Calculated properties

crystal; symmetry; method; remark; enthalpy of formation [eV/atom]
TiPt7; Fm-3m; GGA-PBEsol; -; -0.42
C12H18Cd2Cl4N6S2; P-1; DFT-LDA; -; -0.39
ZnSnSeTe; P3m1; r2SCAN+rVV10; -; -0.38
Cu2Ag; I4/mmm; r2SCAN meta-GGA; -; 0.09
NbW4Cr5; P4/mmm; PET-OMat-S (machine-learned potential); -; 0.02
ordered ZrS1.5Se0.5; Cm; r2SCAN+D3(BJ); -; -1.46
Ba6MgHg; I4/mmm; MS-B86bl; doubtful: it includes the strain energy of another functional's geometry; -0.15
HfZrOsCo; F-43m; MACE-MPA-0 (machine-learned potential); -; -0.49
BaSrHfS4; Cmmm; SevenNet-0 (machine-learned potential); -; -1.89
Hf2ZnAl; Pmmm; DFT-LDA; -; -0.29
CdSnBi2; Fm-3m; GGA-PBEsol; -; 0.09
LaB2C; R-3m; r2SCAN meta-GGA; -; -0.55